With DFT-HSE06, we obtain for a vacancy on the Si sublattice near the nitrided SiO₂/4H-SiC interface on the polar faces (3.2 Å into the 4H-SiC from interface 1, the Si face, (0001), of 4H-SiC against nitrided SiO2, at a site bonded to 4 C) (remark: one site in one model; the defect moves or rebonds away from this site; its rebonding leaves an atom further out short of a bond; a broken-symmetry spin state; this method missed its lab check) a (+1/0) charge transition level above the VBM of 4H-SiC of 1.80 eV, a (+1/0) level below E_C of 4H-SiC of 1.33 eV, a (+1/0) charge transition level above the a-SiO₂ VBM of 4.32 eV and a thermodynamic transition level (+1/0), energy below the conduction band minimum of amorphous SiO₂ of 3.15 eV.